Computed values

1. a free-standing (101) film of 3 cation layers cut from monoclinic (P21/c) Hf0.5Zr0.5O2, Hf and Zr in alternate planes, bare: r2SCAN+rVV10 (remark: not checked against measurements; the film left that phase as it relaxed, and what it became depends on the search) half the slab's total excess 2D stress along the 5.21 Å lattice vector (tensile positive) -0.40 N/m, half the slab's total excess 2D stress perpendicular to the 5.21 Å lattice vector (tensile positive) 0.24 N/m, magnitude of the shear component of the excess stress per face along the 5.21 Å axis 0.36 N/m